We ran PET-OMat-S (machine-learned potential) on Cl$_5$MnRb$_3$ [I4/mcm, tetragonal] and found that its G$_{VRH}$ is 6.29 GPa, its VRH-averaged elastic modulus E is 16.11 GPa, its elastic constant C$_{11}$ is 17.10 GPa, its elastic constant C$_{12}$ is 8.02 GPa, its elastic constant C$_{13}$ is 10.17 GPa and its elastic constant C$_{33}$ is 19.97 GPa.
When MgNiAgIn [P-42m] is calculated with MACE-MPA-0 (machine-learned potential), the G$_{VRH}$ is 26.64 GPa, the VRH-averaged elastic modulus E is 72.26 GPa, the elastic constant C$_{11}$ is 100.5 GPa, the elastic constant C$_{12}$ is 76.50 GPa, the elastic constant C$_{13}$ is 77.84 GPa and the elastic constant C$_{33}$ is 91.39 GPa.
When SeSn$_3$Te$_2$ [P-3m1, trigonal] (on the lattice of Ge3SeTe2) is calculated with DFT-PBEsol, the G$_{VRH}$ is 30.43 GPa, the VRH-averaged elastic modulus E is 82.66 GPa, the Poisson's ratio (Voigt–Reuss–Hill average) is 0.358, the polycrystalline longitudinal sound velocity is 4.231 km/s, the S-wave velocity of the polycrystalline material is 1.988 km/s and the θ$_D$ from the mean sound velocity is 228.4 K.
We ran DFT (LDA) on Cl$_2$Cs$_2$F$_4$Hf [C2/m, monoclinic] (remark: doubtful: it relaxed to a cell whose proportions differ from the given one's by over 8%) and found that its G$_{VRH}$ is 6.65 GPa, its VRH-averaged elastic modulus E is 18.05 GPa, its Poisson's ratio (Voigt–Reuss–Hill average) is 0.356, its polycrystalline longitudinal sound velocity is 2.436 km/s, its S-wave velocity of the polycrystalline material is 1.151 km/s and its θ$_D$ from the mean sound velocity is 138.2 K.